r²SCAN predicts that MgAl3Ge (P4/nmm) has a mean atomic volume of 17 Å3/atom.